Ta$_2$Pd$_{18}$In$_3$Ga (I4/mmm)
functional: MACE-MPA-0 (machine-learned potential)
volume: 16.0 Å³/atom

Mg$_2$Zn$_2$S$_3$Se (Amm2)
functional: WC
volume: 21.7 Å³/atom